According to TM, orthorhombic Mg4La4BiSb3O2 in Amm2 has a density of states within about 0.4 eV of the Fermi level of 0.455 states/eV per atom.
According to mBEEF, triclinic SnGe2Si4 in P1 has a density of states within about 0.4 eV of the Fermi level of 0.073 states/eV per atom.
According to HISS, tetragonal CaPdRuGe2 in I-4m2 has a density of states within about 0.4 eV of the Fermi level of 0.238 states/eV per atom.
At the DFT-PBEsol level, the point defect Zn_Co (site 1 of 4) in hexagonal Fe3Co7 in P-6m2 (4.76% Zn substitution) shows a density of states within about 0.4 eV of the Fermi level of 1.357 states/eV per atom, a spin polarisation near the Fermi level of -12.89 %, a net spin moment of the cell of 47.94 μB and a largest spin moment on one atom of 2.076 μB.
According to DFT-PBEsol, the neutral point defect Va_Ag in tetragonal NiAgCu5 in I4mm (cell size N_atoms = 35) has a density of states within about 0.4 eV of the Fermi level of 0.589 states/eV per atom.
According to SCAN+rVV10, the point defect Bi_Ta in cubic TiTaMoRu in F-43m (1 of 8 replaced) has a density of states within about 0.4 eV of the Fermi level of 0.717 states/eV per atom.
At the DFT-PBEsol level, the point defect Ru_Ir in tetragonal Ba2IrGaN in P4/mmm (1 of 6 replaced) shows a density of states within about 0.4 eV of the Fermi level of 0.577 states/eV per atom.
At the rVV10 level, orthorhombic MoVS3Se in Pmm2 shows a density of states within about 0.4 eV of the Fermi level of 0.583 states/eV per atom.
According to DFT-HSE06, the point defect As_Ge (site 2 of 2) in orthorhombic Mo12PtGe3 in Pmmm (1 of 6 replaced) (remark: doubtful: the cell isn't fully relaxed) has a density of states within about 0.4 eV of the Fermi level of 0.409 states/eV per atom.
At the DFT-PBEsol level, the point defect La_Y (site 1 of 2) in hexagonal YPtAs in P63/mmc (1 of 12 replaced) shows a density of states within about 0.4 eV of the Fermi level of 0.284 states/eV per atom.
According to DFT-PBEsol, rhombohedral Sr2MgRhO6 in R-3 (remark: not the ground state) has a density of states within about 0.4 eV of the Fermi level of 0.502 states/eV per atom, a spin polarisation near the Fermi level of -2.94 % and a largest spin moment on one atom of 0.919 μB.
According to DFT-r2SCAN, the neutral point defect Ta_i in rhombohedral TaNb5C3 in R3 (cell size N_atoms = 36) (remark: doubtful: the average over energy may be far from the value at the Fermi level itself, and can even change the other way) has a density of states within about 0.4 eV of the Fermi level of 0.398 states/eV per atom.